Simulation summary

PET-MAD-S 1.6 (machine-learned potential) gives Ge4SeTe2S (Cm, monoclinic) a G_Hill of 17.77 GPa, a VRH Young's modulus of 42.41 GPa, an ω_max(Γ) of the simulation cell of 244.2 1/cm, a Poisson's ratio (Voigt–Reuss–Hill average) of 0.193, a vL (polycrystal) of 2.979 km s⁻¹ and a shear sound speed (polycrystalline) of 1.838 km s⁻¹.
r2SCAN predicts that NbV5C4 (P4/m, tetragonal) (remark: doubtful) has a G_Hill of 152.9 GPa, a Poisson's ratio (Voigt–Reuss–Hill average) of 0.275, a vL (polycrystal) of 8.566 km s⁻¹, a shear sound speed (polycrystalline) of 4.776 km s⁻¹ and a Debye characteristic temperature from elastic data of 739.8 K.
PBEsol predicts that LiGaPb2O6 (P-31m, trigonal) has a G_Hill of 61.92 GPa, a VRH Young's modulus of 161.3 GPa, an elastic stiffness coefficient c11 of 251.7 GPa, an elastic stiffness coefficient c12 of 126.7 GPa, an elastic stiffness coefficient c13 of 72.22 GPa and an elastic stiffness coefficient c33 of 202.3 GPa.
MACE-MPA-0 (machine-learned potential) predicts that Co3PdNi6 (P21/m) has a G_Hill of 98.02 GPa, a VRH Young's modulus of 254.3 GPa, a Poisson's ratio (Voigt–Reuss–Hill average) of 0.297, a vL (polycrystal) of 6.077 km s⁻¹, a shear sound speed (polycrystalline) of 3.263 km s⁻¹ and a Debye characteristic temperature from elastic data of 481.1 K.